Simulation summary

CrAl3 [P63/mmc]
functional: CHGNet 0.3.0 (machine-learned potential)
V/N: 14.2 Å3/atom